According to transition-state theory on r²SCAN+rVV10 (no better than guessing on published processes), the initial uptake of RuO4 after the inhibitor HCOOH (100 Pa; a layer with a one-molecule gap in each cell wherever it stays) on bare TiN(100) versus amorphous SiO2 with 4.1 OH per nm² (precursor at 10 Pa) (remark: this method missed its lab check on sticking probabilities; first steps on ideal surfaces, not a film's selectivity; one patch of a glass that a learned potential made; the slab has a lower form; this approach missed its lab check on selectivity; uptake on SiO2 may be too low; uptake on TiN(100) may be too high) has a log₁₀ of the uptake-rate ratio of TiN(100) to SiO2 at 150 °C of 5.8, a log₁₀ of the uptake-rate ratio of TiN(100) to SiO2 at 250 °C of 5.4 and a log₁₀ of the uptake-rate ratio of TiN(100) to SiO2 at 350 °C of 5.1.